First-principles data

1. gaseous RhS2⁺, triplet, rearranged, cation of: rhodium disulfide: ωB97X-D3(BJ) (remark: a ground state's spin is unsure) minimum Rh-S distance 2.254 Å, θ_S-Rh-S 50 degrees